DFT results

compound, case, theory, computed initial band gap E_g of the thin slab with its surface states [eV], vacuum-referenced highest occupied level of the unreacted slab [eV], slab LUMO energy relative to vacuum before the reaction step [eV], computed thin-slab band gap with surface states for the activated complex [eV], "computed E_LUMO − E_HOMO of the thin slab after the step (surface states counted, any volatile product removed) [eV]", highest occupied level of the slab relative to the vacuum level after the reaction and removal of any gaseous product [eV]
α-cristobalite SiO2(101) with 4.9 single silanols per nm², "reaction O-H* + SiMe(OMe)3 + H2O → O-SiMe(OMe)2* + MeOH + H2O (first ligand exchange), 1.63 nm² cell", HSE06-D3(BJ)//r2SCAN+rVV10, 7.75, -9.20, -1.44, 5.81, 6.78, -7.94